DFT results

- a-SiO2 with 4.1 OH/nm², etch step (*O)2SiF2 + HCl(g) → (*O)SiClF2 + *OH (HCl breaking the Si-O back bond), at a site where one Si atom starts bonded to F at 1.58, F at 1.58, O at 1.59, O at 1.61 Å, 1.45 nm² cell: ωB97M-V//r2SCAN+rVV10 with a CCSD(T) cluster correction (remark: r2SCAN+rVV10 missed its lab check on barriers; one patch of a glass that a learned potential made; one site of one small amorphous model; the reference surface relaxed to a lower form; the surface is metastable, as it has a lower form) E_a from the adsorbed state 1.53 eV, relative energy of the transition state, with the separated reactants as zero 1.22 eV, activation energy of the reverse reaction 0.88 eV
- otherwise H-covered Si(001)-2×1, reaction AsH3(g) → AsH2* + H* (dissociative adsorption) at neighbouring atoms of two dimers in one row (bare Si and bare Si), 2.36 nm² cell: r2SCAN+rVV10 (remark: this method missed its lab check on barriers; no saddle was found; the barrier from the intact adsorbed state is unknown) reaction barrier referenced to the starting point of the path 0.00 eV